Simulation summary

Q: What does r2SCAN+rVV10 give for an As atom (bonded to 3 H, and to Hf of the surface) of intact adsorbed AsH3 on non-crystalline HfO$_{2}$ carrying 6.7 fluorine atoms per nm² of surface (coverage 0.84 per nm²) (remark: one small patch, and a learned potential made the glass; the surface is metastable, as it has a lower form; a bond of the surface opens)?
A: The bond distance R(As–H) is 1.50 Å, the As–Hf bond length to the surface is 2.92 Å and the vertical offset Δz from the highest non-H atom of the pre-adsorption surface is 0.1 Å.